DFT-PBEsol run on Y2InN3 in P-3m1 finished: elastic modulus C33 = 311.2 GPa, elastic modulus C44 = 81.67 GPa, Poisson's ratio (Hill) = 0.264, longitudinal sound speed in the polycrystalline material = 6.656 km s⁻¹, polycrystalline transverse sound velocity = 3.767 km s⁻¹, Debye temperature from elastic constants = 521.5 K